rev-vdW-DF2 gives the reaction Rh(C2H4)2(Cp)* → Rh(C2H4)(Cp)* + C2H4* on Rh(111) precovered with 5.1 H per nm² (1.57 nm² cell) (remark: this method missed its lab check on clean surfaces' barriers; a lower path, on which other bonds change too, may exist; any barrier to entering the layer is left out; only an estimate, as no saddle converged) a transition-state energy relative to the gas-phase reactant of -0.18 eV.
CCSD(T)//ωB97X-D3(BJ) gives the gas-phase ion-pair formation e⁻ + Hf(OEt)2 → Hf(OEt)⁺ + OEt⁻ + e⁻ (remark: not checked against measurements; spin-contaminated) a thermochemical threshold at 0 K of 9.68 eV.
a collision-limit estimate on r2SCAN-D4//PBE0-D3(BJ) gives the gas-phase reaction ScCp2(iBu) → ScCp2 + iBu (remark: not checked against measurements) a log10 of an upper bound on the high-pressure rate constant in s⁻¹ at 200 °C of -4.5, a log10 of an upper bound on the high-pressure rate constant in s⁻¹ at 300 °C of 0.0 and a log10 of an upper bound on the high-pressure rate constant in s⁻¹ at 400 °C of 3.1.
DD-PBE0 on HSE06 geometries predicts that interstitial Ru in monoclinic HfO2 (charge -1, spin 1/2, about C1 symmetry, nucleus: Hf with 7 O at 2.04 to 2.24 Å, 4.48 Å from the atom with the most spin) (remark: this charge is never the stable one) has a ∫(ρ↑ − ρ↓) dV over the atom's Voronoi cell of 0.013 electrons.
PBEsol ΔSCF on HSE06 geometries predicts that an O atom (bonded to 1 Zn at 1.89 Å, 1 Mg at 1.98 Å and 1 In at 2.05 Å; bonded to the added Mg; 2.1 Å into the amorphous InGaZnO4 from the interface) at Mg on Ga's site with added H (charge 0; 4.3 Å into the amorphous InGaZnO4 from the interface) in a stack of amorphous SiO2 on amorphous InGaZnO4 (model 2) (remark: atoms' shifts narrowly missed their lab check; one small model of the interface) has a XPS binding-energy shift of O 1s from the same atom's defect-free value of -0.78 eV, an initial-state contribution to the O 1s core-level shift relative to the same atom without the defect of -0.79 eV and a core-hole screening contribution to the O 1s shift with respect to the same atom in the absence of the defect of 0.01 eV.
r2SCAN+rVV10 with HSE06 band edges gives C substituting for Se in As2Se3 (C2/m) (on the 4i site with 3 As neighbours at a mean 2.64 Å, in the growth that favours it most, with chemical potentials relative to the elements of 0 eV for C and -0.2 eV for Se) (remark: not checked against measurements) a defect formation energy ΔHD,q (q = 0, EF = EV) of 3.68 eV, a defect formation energy ΔHD,q (q = -3, EF = EV) of 4.89 eV and a defect formation energy ΔHD,q (q = -4, EF = EV) of 5.44 eV.
PBEsol predicts that In+Ta co-substituted ZrO2 with the tetragonal P42/nmc structure (cation-site fractions: 12.5% In, 12.5% Ta) (stress-free, one quasi-random Zr24In4Ta4O64 cell) (remark: not checked against measurements) has a shortest edge length of the pseudo-cubic unit cell of 5.070 angstrom, an intermediate pseudocubic lattice parameter of 5.080 angstrom and a longest pseudocubic lattice constant of 5.230 angstrom.
scalar-relativistic CCSD(T) gives an isolated neutral Re–Pb atom pair (lowest electronic state found, head-on collision, by centre-of-mass energy) (remark: not checked against measurements) a distance of closest approach at 300 eV of 1.041 angstrom.